Computed values

Calculations on P2 Rb12 Se17 Th6 (#1) with r2SCAN+rVV10 yield a bulk modulus of 31 GPa. With r2SCAN meta-GGA, we obtain for Fe5Co2Ni (P4/mmm) a bulk modulus of 193 GPa. With r2SCAN meta-GGA, we obtain for Cs6 Hf1 O8 Rb2 Sn1 (#4) a bulk modulus of 30 GPa. With r2SCAN meta-GGA, we obtain for ZnCoRhO4 (P4122) a bulk modulus of 213 GPa.